- Ti3La4O12 in R-3, No. 148, oxygen self-interstitial: the study of a defect (r²SCAN, against HSE06's band edges) ΔHf of the defect at EF = E_VBM + Eg/2 in its most favorable growth limit 2.55 eV, interstitial E_f at EF = Eg/2 (elemental chemical potential) 1.45 eV
- HgO2 in C2/m, No. 12, (111)-oriented surface: DFT (r2SCAN) (remark: perhaps lowered by a distortion) γ_surf 0.5 J/m²
- CrB-type YGe in Cmcm, No. 63, (010)-oriented surface: RPBE (remark: on (010), next to Ge and Y) dissociation barrier of adsorbed N2 (RPBE) 2.05 eV, Ea(N2(g) dissociative adsorption, RPBE) 1.61 eV, DFT-RPBE energy of side-by-side N2 dissociation products -0.36 eV, RPBE transition-state energy for N2 dissociation 1.61 eV
- Nb2Te in C2/m: DFT (r2SCAN) average surface energy of the equilibrium crystal shape 0.696 J/m², surface area fraction of the dominant form on the equilibrium crystal shape 49 %, equilibrium morphology flatness 1.84, elongation of the Wulff shape 1.45, sphericity of the Wulff shape 0.80, nanoparticle formation energy (size 5 nm) -0.190 eV per atom